[r²SCAN] Pd2HgRbF8 in P-1, No. 2: net magnetic moment μ = 0.08 μ_B/atom
[r²SCAN] HfAl2O5 in Cmcm, No. 63: calculated rate of change of the minimum vertical gap with the natural logarithm of volume = -3.99 eV, bulk modulus (K) = 175 GPa
[r²SCAN] γ-Zn8Au5 in I-43m, No. 217: real permittivity ε′ at 633 nm = -16, dielectric loss factor ε″ at 633 nm wavelength = 35
[r²SCAN] Mo4LaRb5O16 in P2/m, No. 10: electron effective mass mn* (density of states) = 7.5 m_0, conduction-band effective DOS at 300 K = 5.2e+20 per cm³, energy distance from the lowest conduction band to the next = 0.00 eV, hole effective mass = 12 m_0, mh* (DOS) = 8.7 m_0, Nv at 300 K = 6.5e+20 per cm³
[r2SCAN+rVV10] NpDy3Rb4S8 in R-3m, No. 166: in-plane (ab) electron effective mass = 0.48 m_0, electron effective mass along the c axis = 0.72 m_0
[r²SCAN] SnIn5 in C2/m, No. 12: 5s orbital population per In atom (occupied states) = 1.3, indium 5s band centre (filled states only, Fermi level at zero) = -4.79 eV, 5p orbital population per In atom (occupied states) = 1.7, indium 5p band centre (filled states only, Fermi level at zero) = -3.43 eV, 5s orbital population per Sn atom (occupied states) = 1.5, tin 5s band centre (filled states only, Fermi level at zero) = -6.68 eV
[r2SCAN+rVV10] InCaSr2O in P4/mmm, No. 123: average atomic basin volume of strontium from Bader analysis = 20.7 Å^3, average atomic basin volume of calcium from Bader analysis = 15.9 Å^3, average atomic basin volume of indium from Bader analysis = 56.1 Å^3, average atomic basin volume of oxygen from Bader analysis = 17.2 Å^3
[r²SCAN] Mn4InGeC2 in P-6m2: modulus of rigidity = 91.0 GPa, Young's modulus (Y) = 224 GPa, Poisson's ratio (μ) = 0.23, volumetric mass density = 7.38 g/cc, bulk modulus (K) = 138 GPa, Ranganathan–Ostoja-Starzewski anisotropy index = 0.03
[r2SCAN+rVV10] ScTlCs2Br6 in R-3, No. 148: 5p orbital population per Cs atom (occupied states) = 6.0, cesium 5p band centre (filled states only, valence band top at zero) = -7.03 eV, 6s orbital population per Tl atom (occupied states) = 1.9, thallium 6s band centre (filled states only, valence band top at zero) = -3.22 eV, 6p orbital population per Tl atom (occupied states) = 0.9, 3d orbital population per Sc atom (occupied states) = 1.6
[r2SCAN+U+rVV10] NiK2Br6 in Fm-3m, No. 225: net magnetic moment μ = 0.01 μ_B/atom
[r²SCAN] LuLi3Sb2 in P-3m1, No. 164: total DOS at the Fermi energy calculated with SOC = 0.013 per eV per atom
[r²SCAN] Ga2Au3Ag in C2/c, No. 15: resistivity × MFP, worst axis = 18.9 ×10⁻¹⁶ Ω m²
[r²SCAN] NbHfInO6 in P-31c, No. 163: bulk modulus divided by modulus of rigidity = 2.17, compressional wave velocity = 6.29 km s⁻¹, speed of sound (transverse waves) = 3.36 km s⁻¹, Debye velocity = 3.75 km s⁻¹, Debye temperature = 484 K, κph,min = 1.4 W/m·K
[r²SCAN] Y3Pt in Cmcm: E_form = -0.72 eV per atom
[r2SCAN+rVV10] C12H18Cu4I4N4 in P-1: elastic modulus c44 = 18.6 GPa, elastic modulus c55 = 11.3 GPa, elastic modulus c66 = 8.3 GPa, elastic modulus c14 = -4.2 GPa, elastic modulus c15 = 0.4 GPa, elastic modulus c16 = -1.5 GPa
[r²SCAN] BaPd2Zn2 in I4/mmm: ε2 at 3 eV excluding the intraband (Drude) term = 9.1, ε2 at 5 eV excluding the intraband (Drude) term = 3.2